When a neutral S-site vacancy (3-fold site) in rhombohedral Mn4GeS8 (R-3m) (26 atoms/cell) is calculated with HSE, the net magnetic moment of the simulation cell (spin only) is 30.07 μB and the largest local magnetic moment (spin contribution) is 4.365 μB.
We ran HSE on Cl at the Ru position in C54 RuAl2 (substitution level 1/8) (remark: doubtful) and found that its net magnetic moment of the simulation cell (spin only) is 0.250 μB and its largest local magnetic moment (spin contribution) is 0.043 μB.